We ran HSE06 (relaxed in HSE06) on Cl on O's site in amorphous InGaZnO4 (at an O site originally bonded to Ga at 1.89 Å, Ga at 1.89 Å, In at 2.20 Å, Fermi level at the conduction band minimum, against ½Cl2 and ½O2) (remark: a learned potential made the glass; not checked against measurements; one site in one model) and found that its formation energy at charge +1 is 2.32 eV and its formation energy at charge -1 is 3.82 eV.